According to SevenNet-0 (machine-learned potential), YScAl3N5 (space group Cm) (remark: doubtful: the cell and its end members may not have kept one structure) has an energy of mixing from YSc4N5 and YAl4N5 in the I4/m structure of 10.00 meV/atom.